Calculated properties

r2SCAN predicts that tetragonal Be4CdTe5 (space group I-4, No. 82) has a volume of 25 Å³/atom. r2SCAN predicts that orthorhombic Zr4GeC2 (space group Cmcm, No. 63) has an elongation of the equilibrium shape of 1.09, a flatness of the equilibrium shape of 1.01, a share of the equilibrium shape on its main form of face of 50 %, a mean surface energy of the equilibrium shape of 1.869 J/m², a formation energy of a 5 nm particle of -0.654 eV per atom and a sphericity of the equilibrium shape of 0.90. r2SCAN predicts that orthorhombic Ta3ErC4 (space group Cmmm, No. 65) has an energy of formation of -0.7 eV/atom. r2SCAN gives the (310) surface plane of orthorhombic bismuth metasilicate (space group Cmc21, No. 36) a surface energy of 0.7 J/m2.